Simulation summary

We ran PET-OMat-S (machine-learned potential) on hexagonal close-packed titanium(112̄0) surface (5.9 Å film) and found that its surface energy σ is 1.83 J m-2. When Ti (P63/mmc) is measured, the mean surface energy is 1.7 J/m².

When a neutral vacancy on the Ge sublattice (VGe) in GeSiW in I4mm (27-atom cell) is calculated with PBEsol, the mean outward relaxation of the nearest neighbours around the defect is -0.036 Å and the max. displacement of host atoms is 0.220 Å.

When the (110) surface of IrMn in P4/mmm (3.7 Å film) is calculated with PBEsol (remark: doubtful), the maximum local spin moment is 3.220 μB.

We ran rigid-ion Morse (force field) on Zn₂SiO₄ (zinc silicate) in Pbam and found that its bulk modulus is 202 GPa.